Formula; Space group; Case; Functional; Result; expt.
Ge3Si3N8; P-6; +2.4% biaxial strain in (0001), no Poisson relaxation; DFT-HSE06; theoretical Eg 4.12 eV; -
tungstenite (tungsten disulfide); P63/mmc; -; LDA (VWN); theoretical Eg 0.92 eV; band gap = 1.4 eV (2H, bulk, indirect)
indium(III) iodide; P21/c; +3% biaxial strain in (001), no Poisson relaxation; r²SCAN+D3(BJ); "energy relative to the unstrained structure 3.479 meV atom⁻¹; ⟨σ∥⟩ (tension positive) 0.394 GPa"; -
GeSSe; -; sheet, on the lattice of SnSSe; DFT (LDA); "average nearest-neighbour interatomic distance 2.486 Å; thickness t measured between outermost atomic centres 2.893 Å; average Ge-site bond length (6 nearest neighbors) 2.538 Å"; -
MoWSe4; -; 2D slab, ε_biax = +1% in plane; DFT-PBE; "energy relative to the unstrained structure 2.434 meV atom⁻¹; mean in-plane 2D stress (positive = tensile) 1.328 N/m"; -
GaIn5Sb6; P3m1; -; DFT-PBE; "crystallographic density Dx 5.365 g/cc; average nearest-neighbour interatomic distance 2.826 Å; unit cell dimension a 4.631 Å; lattice constant c 22.90 Å; average Sb-site bond length (4 nearest neighbors) 2.846 Å"; -
Ge2Y2Te5; P-3m1; -0.5% [1-100] uniaxial strain; rev-vdW-DF2; "direction-averaged hole mass mh (harmonic mean) 0.462 m0; energy relative to the unstrained structure 0.143 meV atom⁻¹; applied uniaxial stress (σ > 0 for tension) -0.289 GPa"; -
SnZnCu2O4; P4mm; under an applied pressure of 1.5 GPa; r²SCAN+D3(BJ); density of states within about 0.2 eV of the Fermi energy 0.264 states/eV per atom; -
PdMgF4; Cmmm; (010) in-plane biaxial strain of +1%; PW91; atomic volume 13.1 Å³/atom; -
Mo4VSi10; I4/mmm; -0.8% [001] uniaxial strain; DFT-PBEsol; "unit cell dimension a 3.180 Å; lattice constant c 38.78 Å; crystallographic density Dx 6.058 g/cc; average nearest-neighbour interatomic distance 2.557 Å; smallest first-neighbour distance of vanadium 2.532 Å; longest V bond length in the first coordination shell 2.564 Å"; -
2H-aluminum nitride; -; -; DFT-r2SCAN; theoretical minimum direct energy gap 4.923 eV; band gap = 6.2 eV (adamantine, 300 K)
Ag9CuIn2Sn4; Cm; -; DFT-PBEsol; "unit cell dimension a 10.61 Å; length of lattice vector b 9.646 Å; lattice constant c 5.931 Å; crystallographic density Dx 9.522 g/cc; average nearest-neighbour interatomic distance 2.856 Å; conventional-cell β 92.21 °"; -